First-principles data

ordered Mg0.25Zn0.75Se [P-43m], Mo-for-Mg substitution (Mo_Mg), ordered alloy; r2SCAN with HSE06 band edges (remark: less sure for a partly filled d or f shell; a charge may not be stable; the host's gap may be too narrow); trap level E_t − E_v (0/-) 2.58 eV; trap depth E_c − E_t (0/-) 0.06 eV
bare (010) β-Ga2O3, C atom (in C4F5; bonded to F and 2 C, and to Ga of the surface) of reacted hexafluorobutadiene (split into F (on Ga) and C4F5 (on Ga and O)), surface concentration Γ = 0.73 nm⁻²; r2SCAN ΔSCF on r2SCAN+rVV10 geometries (remark: not checked against measurements; the surface is metastable, as it has a lower form; other products may be lower); ΔE_B(C 1s) relative to C(2 C, F) in gaseous C4F6 -1.62 eV; initial-state part of the C 1s shift (relative to C bonded to 2 C and F in gaseous C4F6) 0.22 eV; final-state (screening) part of the C 1s shift (relative to C bonded to 2 C and F in gaseous C4F6) -1.84 eV
diffusion of the pair of substitutional Cu and a vacancy on Al sites along the coincidence interface of Al3Sc(111) with Ti-terminated TiN(111), matched at 1:4 surface cells, rotated by 0°, TiN strained by -3.4% and -3.4%; RPBE (remark: the same calculation in r2SCAN missed its lab check; an idealized interface); ΔE_seg (reference: same defect in bulk Al3Sc, negative = segregation favored) 0.46 eV
Ti [P63/mmc], (0 1 -1 11) surface, unreconstructed, vicinal to (0001); RPBE on rescaled PBEsol geometries (remark: not checked against measurements); surface formation energy 1.89 J m⁻²
amorphous In2O3 with an amorphous HfO2 overlayer, In atom (bonded to 5 O at 2.07 to 2.24 Å; 3.1 Å from the defect's centre; 3.3 Å into the amorphous In2O3 from the interface) at an O vacancy with added N (charge +4; spin moment 1 μB; 0.3 Å into the amorphous In2O3 from the interface) in a stack; r2SCAN ΔSCF on HSE06 geometries (remark: atoms' shifts narrowly missed their lab check; one small model of the interface; the mean of any spin-split line; includes a wider rearrangement of the stack; atoms move off their sites); core-level shift (CLS) of In 3d from its mean binding energy inside the pristine (defect-free) amorphous In2O3 0.38 eV
SiO2(101) (α-cristobalite, 4.9 single silanols/nm²), band of the skeletal bend at CH bonded to two C and Ru (mixed with the bend of CH bonded to two C and Ru; skeletal bend at Ru bonded to five C and two O; the higher in wavenumber of 2 such; one mode per cell) at the reacting site before the step O-Ru(C5H5)* + HCOOH → O-Ru(O2CH)* + CpH (earlier: RuCp2 binds at O-H and loses Cp as CpH), A_cell = 1.6 nm²; rev-vdW-DF2 (remark: such values missed their lab check in r2SCAN+rVV10); band position (harmonic approximation) 799 cm⁻¹
amorphous indium-zinc oxide (2:1 In:Zn), O atom (neighbours Zn at 2.02 Å (which has 4 O), In at 2.20 Å (6 O), In at 2.20 Å (5 O), In at 2.34 Å (6 O)), defect-free, melt-quenched sample 6, broadened by 1 eV, energy scale aligned to the experimental peak of ZnO; r2SCAN with half a core hole (remark: not checked against measurements; a learned potential made the glass); absolute height of the 1st of 3 peaks in the oxygen K-edge absorption spectrum 1.10 Mb; cross section at the 2nd of 3 maxima in the O K-edge NEXAFS 1.06 Mb; maximum cross-section of the 3rd of 3 peaks in the O K-edge absorption spectrum 0.96 Mb
H_O in the TiN(001)–m-HfO2(010)–TiN(001) capacitor stack with 7.5 surplus O per nm², site in the monoclinic-phase HfO2 film with 3 Hf bonds, 10.0 Å from the electrode's outermost plane at interface 1, 9.4×10¹³ cm⁻²; r2SCAN (remark: one site in one model); charge state at the electrode Fermi level 1 e; defect-to-electrode electron transfer (Bader charge analysis) 0.34; Bader charge of the H atom -0.64 e; shortest bond length of the H atom, to Hf 2.110 Å
amorphous Al2O3 sandwiched between TaN(001) electrodes, model's 9 Ta atoms bonded to six N and one Ta in the electrode in a stack; PBEsol on r2SCAN geometries (remark: atoms' shifts narrowly missed their lab check; one small model of the interface; the stack has a lower, rebuilt form); average Ta 4f core-level shift in the initial-state approximation, relative to the mean binding energy inside the electrode -0.35 eV; minimum initial-state ΔE_B(Ta 4f) relative to the mean E_B inside the electrode -0.54 eV; Ta 4f ΔBE (initial state, max) vs. the electrode-interior average -0.22 eV
interstitial O near the interface of amorphous HfO2 on amorphous InGa3Zn2O8, 5.9 Å into the amorphous InGa3Zn2O8 from interface 1, bonded to 1 Ga + 1 O + 1 Zn at charge 0, bonded to 3 Ga at charge -2; HSE06 (remark: one site in one model; a metastable level; includes a wider rearrangement of the stack; the defect moves or rebonds away from this site; not converged with the cell's size; its depth differs with its charge; this method missed its lab check; includes rebonding); charge transition level above the a-InGa3Zn2O8 VBM for -1 → -2, at the fixed geometry of the initial charge state 3.68 eV; relaxation energy after the vertical transition from charge -1 to -2 2.41 eV; ΔQ = (Σ m_i ΔR_i²)^½ between charge states -1 and -2 28.4 amu^½ Å
one N atom on free-standing graphene with a six-atom hole (one ring) whose 6 rim atoms each carry one H, at the transition state for passing through; rev-vdW-DF2 on r2SCAN+rVV10 geometries (remark: bonds of the sheet break open); total spin moment M_s 0.84 μ_B
AlAs [F-43m], uniaxial strain ⊥ (110), zero transverse strain; r2SCAN; minimum phonon frequency over q-points commensurate with a small supercell at a tensile strain of 21% (excluding acoustic modes at Γ, imaginary given as negative) 2.63 THz
Ga vacancy near the pseudomorphic Al0.5Ga0.5N/GaN(0001) interface, GaN side of interface 1, the Ga-face (0001) of GaN facing Al0.5Ga0.5N, 6.2 Å in, 4 N neighbours; r2SCAN (remark: one site in one model; one charge is only metastable; the defect moves or rebonds away from this site; the same calculation in HSE06 missed its lab check); ε(+4/+3) − E_VBM, GaN -0.42 eV
silicon vacancy close to the Si(001)/HfSiO4 interface, 4-fold Si-coordinated site in Si, 4.6 Å away from interface 1, where the upper Si(001) face meets HfSiO4; r2SCAN (remark: one site in one model; a nearby site is lower; a lower state of another sort isn't counted; not converged with the cell's size; the same calculation in HSE06 missed its lab check); effective correlation energy U for defect charge q = +1 0.23 eV; effective correlation energy U for defect charge q = 0 0.56 eV; effective correlation energy U for defect charge q = -1 0.31 eV
a 2-atom Mn cluster on Pt(111), lowest form found, unreacted with the surface; RPBE (remark: the same calculation in r2SCAN+rVV10 missed its lab check); E_b = [n E_adatom/slab − E_cluster/slab − (n − 1) E_slab]/n -0.07 eV; adatom detachment energy (one atom, final state an isolated adatom) -0.14 eV; binding energy per atom relative to free atoms (positive = bound) 3.46 eV
amorphous 1:3:6 indium-gallium-zinc oxide, O atom (bonded to 1 Ga and 3 Zn; 3.26 Å from the defect) at interstitial H (charge -1; as a hydroxyl; nearest metals Zn at 2.6 Å, Zn at 2.6 Å, Zn at 2.6 Å, Ga at 2.7 Å and Zn at 2.7 Å); r2SCAN (remark: not checked against measurements; a learned potential made the glass; metals trap two of the electrons, and in HSE06 such forms are almost never as stable as charge +1; includes a lasting rearrangement of the glass; without the cell's charged background, about 0.2 eV higher per unit of positive charge; with the core hole its sign may differ); O 1s BE shift (initial state only) vs. mean O BE of the defect-free film 0.26 eV; initial-state O 1s core-level shift (CLS) from the same atom's binding energy in the pristine structure -0.19 eV